First-principles data

Sn₄Ge₄Se₇S₅ (P1) by PET-MAD-S 1.6 (machine-learned potential) (remark: doubtful: it includes the strain energy of another functional's geometry) -> ΔH_mix relative to SnGeSe₃ (P21/c) and SnGeS₃ (P21/c) 5.053 meV atom⁻¹